am-SiO2 with a surface concentration of 4.1 Si-CH3 moieties per nm², O atom (in C3H6O2; bonded to C, and to Si of the surface) of reacted EtCOOH (turned into C4H9O2 (with CH3 from the slab, on Si)), θ = 0.69 nm⁻²
functional: PBEsol ΔSCF on r2SCAN+rVV10 geometries
remark: its lab check passed, but had no case like this; one small patch, and a learned potential made the glass; other products may be lower
O 1s core-electron binding energy (CEBE) from the adsorbate-free substrate's vacuum level on a scale anchored to one measured line: 537.05 eV
O 1s binding energy shift relative to the substrate peak: -0.25 eV

amorphous InGaZnO4 of low density (5.24 g/cm³), Zn atom (bonded to 4 O at 1.94 to 2.04 Å), defect-free, quenched sample 2
functional: DFT (r2SCAN)
remark: such values missed their lab check; a learned potential made the glass; the sign means little, as η is near 1
nuclear quadrupole coupling constant C_Q of ⁶⁷Zn: -13.3 MHz
EFG asymmetry parameter η: 0.93

aluminum on W sites in the tetragonal WSi2(110) / Ti-terminated TiN(111) coincidence interface, solute at an W site, 3.4 Å from the interface plane, 0.71 nm² of interface per solute atom, matching 4:9 surface unit cells, rotated 0.2°, TiN at 1.2% and 0.4% strain
functional: DFT (r2SCAN)
remark: not checked against measurements; an idealized interface, with no sites tried inside the TiN
solute binding energy relative to a substitutional site in bulk WSi2, negative if bound: -0.82 eV

polar o-ZrO2 with 6.25% of the cations replaced by Mn and 3.12% of the O sites left vacant as compensation, σ = 0, Zr30Mn2O62 SQS (one configuration), monodomain, direction 1 = longest axis, direction 3 = +P defined from the fluorite structure
functional: DFT (r2SCAN)
remark: not checked against measurements
piezoelectric coefficient d33: -1.0 pm/V
piezoelectric coefficient d31: -3.2 pm/V
piezoelectric coefficient d32: -3.4 pm/V
piezoelectric coefficient d15: -3.4 pm/V
piezoelectric coefficient d24: 8.4 pm/V
film piezoelectric modulus d33,f under substrate clamping, along c: -3.04 pm/V

[TeF4(H2O)] dissolved in water, distorted square pyramidal, S = 0
functional: B3LYP-D4/C-PCM with no outer waters
O-H bond distance (most positive H): 0.975 Å
ZPE correction: 82.5 kJ mol⁻¹
coordination number of Te: 5

the reaction Al(CH3)3F* → Al(CH3)3* + F* on Al/Rh-terminated RhAl(110)
functional: harmonic transition-state theory on RPBE//rev-vdW-DF2
remark: only an estimate, as no saddle converged
decadic logarithm of the forward rate coefficient in s⁻¹ at 200 °C: 7.7
decadic logarithm of the forward rate coefficient in s⁻¹ at 300 °C: 8.3
decadic logarithm of the forward rate coefficient in s⁻¹ at 400 °C: 8.8
log10 of the site-normalized backward rate constant in s⁻¹ at unit coverages, 300 °C: 9.0

O atom loss from gaseous GaO(OH) to form Ga(OH)
functional: PBE0-D3(BJ)//ωB97X-D3(BJ)
remark: not checked against measurements
dissociation energy at 0 K: 3.09 eV

MoOCl4 on Si0.5Ge0.5(100)-(2×1):H, one H on every dimer atom, non-dissociative adsorption, θ = 0.82 nm⁻²
functional: rev-vdW-DF2//r2SCAN+rVV10
remark: not checked against measurements; the gap nearly closes, so it's sensitive to the cell and method; one random arrangement of the alloy
electronic adsorption energy ΔE_ads, exothermic negative: -0.85 eV

nickel monoaluminide (NiAl) [Pm-3m, No. 221], uniaxial tension along [111] superimposed on a constant hydrostatic pressure of 8 GPa, other stress components relaxed, stress and strain relative to the hydrostatic state
functional: RPBE
true tensile stress at 1% strain: 2.98 GPa
true tensile stress at 2.5% strain: 6.94 GPa
true tensile stress at 5% strain: 12.5 GPa
true tensile stress at 7.5% strain: 16.8 GPa
true tensile stress at 10% strain: 20.0 GPa
true tensile stress at 12.5% strain: 22.1 GPa

H_fcc/Ru(0001) at θ_H = 1, surface Ru atom (bonded to 2 H and 9 Ru, and to O of the adsorbate; level with the adsorbate-free surface's top heavy atom; one of 3 alike) beside reacted acetone (turned into C3H7O (with H from the slab, on Ru)), θ = 0.99 nm⁻²
functional: r2SCAN ΔSCF on r2SCAN+rVV10 geometries
remark: other products may be lower
binding energy Eb of the ruthenium 3d5/2 level with respect to the Fermi energy after calibration to one experimental line: 280.00 eV
Ru 3d5/2 binding energy shift relative to the substrate peak: 0.00 eV
initial-state term of ΔEB(Ru 3d5/2) relative to the substrate line: 0.06 eV
screening component of the substrate-referenced ruthenium 3d5/2 binding-energy shift: -0.06 eV

tantalum disilicide (TaSi2) [P6_222, No. 180], F trapped at a vacancy of Si, F coordinated by 1 Si and 1 Ta, vacancy formation energy included, F from HF releasing H2, removed Si referenced to elemental Si
functional: PBEsol on rescaled r2SCAN geometries
remark: not checked against measurements
E_sol (no ZPE): 3.39 eV
ZPE-corrected solution energy (ZPE from r2SCAN): 3.33 eV

an isolated pair of neutral Y and Ba atoms, lowest electronic state found, head-on collision, by centre-of-mass energy
functional: scalar-relativistic CCSD(T)
remark: not checked against measurements
minimum internuclear distance at a collision energy of 10 eV: 1.938 Å
minimum internuclear distance at a collision energy of 30 eV: 1.626 Å
minimum internuclear distance at a collision energy of 100 eV: 1.284 Å
minimum internuclear distance at a collision energy of 300 eV: 0.982 Å
minimum internuclear distance at a collision energy of 1000 eV: 0.708 Å
minimum internuclear distance at a collision energy of 3000 eV: 0.504 Å

acetylacetone (enol) adsorbed on hydroxylated wurtzite ZnO(0001), with 5.6 bridging OH per nm², non-dissociative adsorption, θ = 0.92 nm⁻²
functional: ωB97M-V//r2SCAN+rVV10
remark: not checked against measurements; the slab has an unscreened polarization field; at best metastable, as a reacted form is lower in r2SCAN+rVV10; a bond of the surface opens
electronic adsorption energy ΔE_ads, exothermic negative: -1.46 eV

SiF4* dissociation to SiF3* + F* over the Ru/Si-terminated CsCl-type RuSi(110) slab
functional: rev-vdW-DF2
remark: not checked against measurements
energy of reaction with all species adsorbed separately: -0.30 eV

a-Si3N4 with an areal density of 4.3 per nm² for NH2 and 4.3 per nm² for NH, reaction [C6H4N3]* + Ru(tmm)(CO)3 → [C6H4N3]Ru(tmm)(CO)2* + CO (Ru(tmm)(CO)3 = tricarbonyl(trimethylenemethane)ruthenium) at a full inhibitor layer of benzotriazole (bound by benzotriazole + NH2* → C6H4N3* + NH3; 3.4 per nm²), less one molecule per cell,, 1.16 nm² periodic slab model
functional: HSE06-D3(BJ)//r2SCAN+rVV10
remark: not checked against measurements; its edge-sharing tetrahedra may be unusually reactive; one patch of a glass that a learned potential made; the slab has a lower form
reaction energy from the separated reactants to the adsorbed products: 0.61 eV
overall reaction energy, separated reactants to separated products: 0.62 eV

amorphous ternary oxide containing indium and gallium in a mole ratio of 1 to 1, In atom (neighbours O at 2.09, 2.14, 2.18, 2.19, 2.28 and 2.35 Å; nearest metal Ga at 3.02 Å; 5.27 Å from the defect) at an O vacancy (charge +1; the missing O was bonded to 3 In; nearest metals In at 2.0 Å, In at 2.1 Å, In at 2.5 Å, Ga at 3.4 Å and In at 3.4 Å)
functional: HSE06 on r2SCAN geometries
remark: not checked against measurements; a learned potential made the glass; this method's Ga and In couplings were 30 to 70% too small in two measured radicals; the isotropic part lacks core polarization; this form is never the stable one in HSE06
isotropic ¹¹⁵In HFCC: 32.1 MHz
¹¹⁵In hyperfine coupling tensor principal component (smallest in magnitude): 31.2 MHz
¹¹⁵In hyperfine coupling tensor principal component (intermediate in magnitude): 31.5 MHz
¹¹⁵In hyperfine coupling tensor principal component (largest in magnitude): 33.5 MHz

amorphous In-Ga-Zn-O (In:Ga:Zn = 5:1:3), O atom (neighbours In at 2.00 Å (which has 5 O), In at 2.04 Å (5 O), In at 2.09 Å (6 O); 2.96 Å from the defect) at an O vacancy (charge +1; the missing O was bonded to 3 In and 1 Zn; nearest metals Zn at 1.8 Å, In at 2.2 Å, In at 2.3 Å, In at 2.5 Å and In at 3.6 Å)
functional: LAK on r2SCAN geometries
remark: not checked against measurements; a learned potential made the glass; it may ionize in a larger cell; this form is never the stable one in HSE06
contact hyperfine parameter for O-17: -37.0 MHz
principal ¹⁷O hyperfine coupling constant of smallest magnitude: -28.6 MHz
¹⁷O HFC tensor principal value of intermediate magnitude: -28.9 MHz
¹⁷O hyperfine tensor eigenvalue of greatest magnitude: -53.5 MHz

slab of Ge(111) whose top-layer atoms are each capped with one Cl, etch step (*Ge)3GeCl + H2O(g) → (*Ge)2GeCl(OH) + *GeH (H2O breaking the Ge-Ge back bond), lateral cell size: 1.25 nm²
functional: HSE06-D3(BJ)//r2SCAN+rVV10
remark: not checked against measurements
adsorption energy ΔE_ads of the unreacted species (more negative = more strongly bound): -0.12 eV
relative energy of the product (separated reactants = 0): 1.21 eV

gas-phase reaction SiH3OCH(CH3)2 → SiH2OCH(CH3)2 + H
functional: a collision-limit estimate on ωB97M(2)//PBE0-D3(BJ) with Lindemann falloff
remark: not checked against measurements
log10 of the upper-bound first-order rate constant (s⁻¹) at 300 °C under 100 Pa of N2: -18.5

a free-standing (100) film of 3 cation layers cut from antipolar orthorhombic (Pbca) Hf0.5Zr0.5O2, indexed on a 10.0 × 5.2 × 5.1 Å cell, Hf and Zr in alternate planes, bare
functional: one-shot HSE06 on r2SCAN+rVV10 orbitals and geometries
remark: not checked against measurements
total energy of the corresponding bulk phase relative to the bulk m-phase (P21/c): 54.8 meV per cation

Heusler AlHfNi2 [Fm-3m, No. 225]
functional: RPBE
remark: not checked against measurements
specific Sharvin conductance, (001) plane: 0.680 ×10¹⁵ S/m²
specific Sharvin conductance, (110) plane: 0.775 ×10¹⁵ S/m²
specific Sharvin conductance, (111) plane: 0.838 ×10¹⁵ S/m²
direction-averaged specific Sharvin conductance: 0.776 ×10¹⁵ S/m²

clean Pt(111) surface, reaction MoCl5 → MoCl4* + Cl* at a full inhibitor layer of trimethoxy(propyl)silane (bound by Si(nPr)(OMe)3 → SiC6H15O3* + ½ H2; 1.8 per nm²), 1.67 nm² periodic slab model
functional: rev-vdW-DF2//r2SCAN+rVV10
remark: not checked against measurements; its electronic state is in doubt; the inhibitors move aside, over an unknown barrier; the top may be a constrained point on the way into the layer
transition-state energy relative to the separated reactants: -0.73 eV
ETS(inhibited) − ETS(uninhibited), each at its best site: 1.63 eV

zinc-blende aluminium arsenide, sulfur-for-arsenic substitution, q = +1, defect density 1×10²⁰ cm⁻³, without phonon-carrier scattering
functional: r2SCAN + T-matrix and Boltzmann transport
remark: this method missed its lab check on dopants that give free carriers; the defect's scattering is probably a little low
κL (300 K, boundary MFP 20 nm): 7.95 W/m·K
κL (300 K, boundary MFP 100 nm): 19.3 W/m·K
κL (300 K, boundary MFP 1000 nm): 41.4 W/m·K

amorphous In-Ga oxide (In:Ga = 1:2), O atom (bonded to 3 Ga at 1.87 to 1.93 Å), defect-free, quenched sample 2
functional: HSE06 on r2SCAN geometries
remark: such values missed their lab check; a learned potential made the glass
¹⁷O C_Q: 6.02 MHz